Simulation summary

PBEsol + Boltzmann transport with a constant mean free path predicts that Pt₃Ga in I4/mcm (DFT-r2SCAN optimised crystal structure) (remark: not checked against measurements; the lattice has imaginary phonons at 295 K in one or more functionals) has a transverse orbital magnetoresistance Δρ/ρ (averaged over three axes, with field times mean free path at 100 T nm) of 1.3 %, a transverse orbital magnetoresistance Δρ/ρ (averaged over three axes, with field times mean free path at 1000 T nm) of 31 %, a longitudinal orbital magnetoresistance Δρ/ρ (averaged over three axes, with field times mean free path at 100 T nm) of 0.76 % and a longitudinal orbital magnetoresistance Δρ/ρ (averaged over three axes, with field times mean free path at 1000 T nm) of 18 %. r2SCAN with spin–orbit coupling + Boltzmann transport with a constant mean free path gives LaNi₄Si in Cmmm (after r2SCAN structural relaxation, unit cell with c < a < b) (remark: not checked against measurements) a transverse orbital magnetoresistance Δρ/ρ (averaged over three axes, with field times mean free path at 100 T nm) of 1.4 %, a transverse orbital magnetoresistance Δρ/ρ (averaged over three axes, with field times mean free path at 1000 T nm) of 41 %, a longitudinal orbital magnetoresistance Δρ/ρ (averaged over three axes, with field times mean free path at 100 T nm) of 0.89 % and a longitudinal orbital magnetoresistance Δρ/ρ (averaged over three axes, with field times mean free path at 1000 T nm) of 24 %. PBEsol + Boltzmann transport with a constant mean free path predicts that LaPdHg in P6̄2m (DFT-r2SCAN optimised crystal structure) (remark: not checked against measurements) has a transverse orbital magnetoresistance Δρ/ρ (averaged over three axes, with field times mean free path at 100 T nm) of 2.9 %, a transverse orbital magnetoresistance Δρ/ρ (averaged over three axes, with field times mean free path at 1000 T nm) of 68 %, a longitudinal orbital magnetoresistance Δρ/ρ (averaged over three axes, with field times mean free path at 100 T nm) of 1.4 % and a longitudinal orbital magnetoresistance Δρ/ρ (averaged over three axes, with field times mean free path at 1000 T nm) of 27 %. PBEsol + Boltzmann transport with a constant mean free path gives Th3P4-type La₃Se₄ (DFT-r2SCAN optimised crystal structure) (remark: not checked against measurements; without dispersion, so weakly bound layers or chains may lie too far apart) a transverse orbital magnetoresistance Δρ/ρ (averaged over three axes, with field times mean free path at 100 T nm) of 0.90 %, a transverse orbital magnetoresistance Δρ/ρ (averaged over three axes, with field times mean free path at 1000 T nm) of 23 %, a longitudinal orbital magnetoresistance Δρ/ρ (averaged over three axes, with field times mean free path at 100 T nm) of 0.49 % and a longitudinal orbital magnetoresistance Δρ/ρ (averaged over three axes, with field times mean free path at 1000 T nm) of 10 %. HSE06 + Boltzmann transport with a constant mean free path predicts that NaPd₃Si₂ in Imm2 (after r2SCAN structural relaxation, unit cell with c < a < b) (remark: not checked against measurements) has a transverse orbital magnetoresistance Δρ/ρ (averaged over three axes, with field times mean free path at 100 T nm) of 1.7 %, a transverse orbital magnetoresistance Δρ/ρ (averaged over three axes, with field times mean free path at 1000 T nm) of 56 %, a longitudinal orbital magnetoresistance Δρ/ρ (averaged over three axes, with field times mean free path at 100 T nm) of 0.58 % and a longitudinal orbital magnetoresistance Δρ/ρ (averaged over three axes, with field times mean free path at 1000 T nm) of 11 %. HSE06 + Boltzmann transport with a constant mean free path predicts that CaGaGe in P6₃/mmc (DFT-r2SCAN optimised crystal structure) (remark: not checked against measurements) has a transverse orbital magnetoresistance Δρ/ρ (averaged over three axes, with field times mean free path at 100 T nm) of 1.2 %, a transverse orbital magnetoresistance Δρ/ρ (averaged over three axes, with field times mean free path at 1000 T nm) of 51 %, a longitudinal orbital magnetoresistance Δρ/ρ (averaged over three axes, with field times mean free path at 100 T nm) of 0.40 % and a longitudinal orbital magnetoresistance Δρ/ρ (averaged over three axes, with field times mean free path at 1000 T nm) of 11 %. LAK + Boltzmann transport with a constant mean free path predicts that RuAl6 in Cmcm (r2SCAN structure, axes b < a < c) (remark: not checked against measurements) has a transverse orbital magnetoresistance Δρ/ρ (averaged over three axes, with field times mean free path at 100 T nm) of 3.7 %, a transverse orbital magnetoresistance Δρ/ρ (averaged over three axes, with field times mean free path at 1000 T nm) of 110 %, a longitudinal orbital magnetoresistance Δρ/ρ (averaged over three axes, with field times mean free path at 100 T nm) of 2.0 % and a longitudinal orbital magnetoresistance Δρ/ρ (averaged over three axes, with field times mean free path at 1000 T nm) of 23 %. LAK + Boltzmann transport with a constant mean free path gives CaCu4P2 in P42/mnm (r2SCAN structure) (remark: not checked against measurements) a transverse orbital magnetoresistance Δρ/ρ (averaged over three axes, with field times mean free path at 100 T nm) of 1.4 %, a transverse orbital magnetoresistance Δρ/ρ (averaged over three axes, with field times mean free path at 1000 T nm) of 42 %, a longitudinal orbital magnetoresistance Δρ/ρ (averaged over three axes, with field times mean free path at 100 T nm) of 0.90 % and a longitudinal orbital magnetoresistance Δρ/ρ (averaged over three axes, with field times mean free path at 1000 T nm) of 21 %. r2SCAN with spin–orbit coupling + Boltzmann transport with a constant mean free path predicts that Y5Al3C4 in P4/mbm (r2SCAN structure) (remark: not checked against measurements) has a transverse orbital magnetoresistance Δρ/ρ (averaged over three axes, with field times mean free path at 100 T nm) of 2.4 %, a transverse orbital magnetoresistance Δρ/ρ (averaged over three axes, with field times mean free path at 1000 T nm) of 45 %, a longitudinal orbital magnetoresistance Δρ/ρ (averaged over three axes, with field times mean free path at 100 T nm) of 0.41 % and a longitudinal orbital magnetoresistance Δρ/ρ (averaged over three axes, with field times mean free path at 1000 T nm) of 6.4 %. r2SCAN with spin–orbit coupling + Boltzmann transport with a constant mean free path predicts that D019 MgCd₃ in P6₃/mmc (DFT-r2SCAN optimised crystal structure) (remark: not checked against measurements) has a transverse orbital magnetoresistance Δρ/ρ (averaged over three axes, with field times mean free path at 100 T nm) of 5.2 %, a transverse orbital magnetoresistance Δρ/ρ (averaged over three axes, with field times mean free path at 1000 T nm) of 110 %, a longitudinal orbital magnetoresistance Δρ/ρ (averaged over three axes, with field times mean free path at 100 T nm) of 2.8 % and a longitudinal orbital magnetoresistance Δρ/ρ (averaged over three axes, with field times mean free path at 1000 T nm) of 39 %. HSE06 + Boltzmann transport with a constant mean free path predicts that CdI2-type NiTe₂ (DFT-r2SCAN optimised crystal structure) (remark: not checked against measurements; without dispersion, so weakly bound layers or chains may lie too far apart) has a transverse orbital magnetoresistance Δρ/ρ (averaged over three axes, with field times mean free path at 100 T nm) of 1.8 %, a transverse orbital magnetoresistance Δρ/ρ (averaged over three axes, with field times mean free path at 1000 T nm) of 50 %, a longitudinal orbital magnetoresistance Δρ/ρ (averaged over three axes, with field times mean free path at 100 T nm) of 1.1 % and a longitudinal orbital magnetoresistance Δρ/ρ (averaged over three axes, with field times mean free path at 1000 T nm) of 32 %. PBEsol + Boltzmann transport with a constant mean free path predicts that LaPdSn in Pnma (geometry optimized at the r²SCAN level, axis convention b < a < c) (remark: not checked against measurements) has a transverse orbital magnetoresistance Δρ/ρ (averaged over three axes, with field times mean free path at 100 T nm) of 3.2 %, a transverse orbital magnetoresistance Δρ/ρ (averaged over three axes, with field times mean free path at 1000 T nm) of 62 %, a longitudinal orbital magnetoresistance Δρ/ρ (averaged over three axes, with field times mean free path at 100 T nm) of 1.4 % and a longitudinal orbital magnetoresistance Δρ/ρ (averaged over three axes, with field times mean free path at 1000 T nm) of 23 %. PBEsol + Boltzmann transport with a constant mean free path predicts that HfRh₃B in Pm3̄m (DFT-r2SCAN optimised crystal structure) (remark: not checked against measurements; its Fermi surface is small, so slight doping could change this greatly; it has a gap, or nearly one, in some functional, so may be no metal) has a transverse orbital magnetoresistance Δρ/ρ (averaged over three axes, with field times mean free path at 100 T nm) of 3.6 %, a transverse orbital magnetoresistance Δρ/ρ (averaged over three axes, with field times mean free path at 1000 T nm) of 240 %, a longitudinal orbital magnetoresistance Δρ/ρ (averaged over three axes, with field times mean free path at 100 T nm) of 0.14 % and a longitudinal orbital magnetoresistance Δρ/ρ (averaged over three axes, with field times mean free path at 1000 T nm) of 1.7 %. r2SCAN with spin–orbit coupling + Boltzmann transport with a constant mean free path gives CsCl-type LaIn in Pm-3m (r2SCAN structure) (remark: not checked against measurements; the lattice has imaginary phonons at 295 K in one or more functionals) a transverse orbital magnetoresistance Δρ/ρ (averaged over three axes, with field times mean free path at 100 T nm) of 0.56 %, a transverse orbital magnetoresistance Δρ/ρ (averaged over three axes, with field times mean free path at 1000 T nm) of 27 %, a longitudinal orbital magnetoresistance Δρ/ρ (averaged over three axes, with field times mean free path at 100 T nm) of 0.13 % and a longitudinal orbital magnetoresistance Δρ/ρ (averaged over three axes, with field times mean free path at 1000 T nm) of 3.1 %. r2SCAN + Boltzmann transport with a constant mean free path predicts that orthorhombic Cu2GeSe3 in Imm2 (r2SCAN structure, axes a < c < b) (remark: not checked against measurements; it has a gap, or nearly one, in some functional, so may be no metal) has a transverse orbital magnetoresistance Δρ/ρ (averaged over three axes, with field times mean free path at 100 T nm) of 2.4 %, a transverse orbital magnetoresistance Δρ/ρ (averaged over three axes, with field times mean free path at 1000 T nm) of 89 %, a longitudinal orbital magnetoresistance Δρ/ρ (averaged over three axes, with field times mean free path at 100 T nm) of 0.75 % and a longitudinal orbital magnetoresistance Δρ/ρ (averaged over three axes, with field times mean free path at 1000 T nm) of 10 %. r2SCAN with spin–orbit coupling + Boltzmann transport with a constant mean free path predicts that YAl₂Ge₂ in P3̄m1 (DFT-r2SCAN optimised crystal structure) (remark: not checked against measurements) has a transverse orbital magnetoresistance Δρ/ρ (averaged over three axes, with field times mean free path at 100 T nm) of 0.74 %, a transverse orbital magnetoresistance Δρ/ρ (averaged over three axes, with field times mean free path at 1000 T nm) of 25 %, a longitudinal orbital magnetoresistance Δρ/ρ (averaged over three axes, with field times mean free path at 100 T nm) of 0.57 % and a longitudinal orbital magnetoresistance Δρ/ρ (averaged over three axes, with field times mean free path at 1000 T nm) of 25 %.